First-principles data

CI5NS2 [P-1, triclinic] by HSE06+D3 -> volume 40.4 Å³ per atom
Ga3As2Sb [Immm, orthorhombic] by hybrid DFT (HSE06) -> volume 20.5 Å³ per atom
Ta2SnS2Se4 [P3m1, trigonal] by rev-vdW-DF2 -> volume 23.0 Å³ per atom
Sn2STe [P4/mmm] by rev-vdW-DF2 -> volume 28.8 Å³ per atom